First-principles data

optB86b-vdW predicts that rutile stannic oxide(0 0 1) surface (film thickness 8.1 Å) has an electron affinity of 6.2 eV. Measurements on SnO2 (P42/mnm) find an electron affinity of 4.8 eV.
vdW-DF predicts that ZrHfCN(112̄0) surface (space group R3m) (film thickness 8.2 Å) has a density of states within about 0.2 eV of the Fermi level of 0.276 states/eV per atom.
DFT (r2SCAN) gives Ga3Al3As4P2 (space group P1) a mean distance from P to its 4 nearest neighbours of 2.378 Å.
HSE06@PBE predicts that a 2D form of ordered InSe₀.₇₅S₀.₂₅ (space group Cm) (2 layers thick) has a calculated smallest direct gap of 1.779 eV.
DFT (r2SCAN) predicts that SnHfSr₂O₆(1 0 0) surface (space group I4/m) (film thickness 11.5 Å) has a surface energy of 1.4 J/m2.
EAM (force field) gives L12 AuAg₃ a shear modulus (Hill average) of 34.29 GPa, a Young's modulus (Hill average) of 93.40 GPa and an energy of mixing from Au and Ag in the Fm-3m structure of 10.36 meV/atom.
DFT-PBEsol predicts that GaPtLi₂ (space group F4̄3m) has a density of states within about 0.2 eV of the Fermi level of 0.338 states/eV per atom and a mean Fermi velocity of 8.668 10⁵ m/s.
DFT-PBE predicts that the (100) surface of TiCoSi (space group Pnma) (12.1 Å film) has a calculated band gap of 0.0 eV.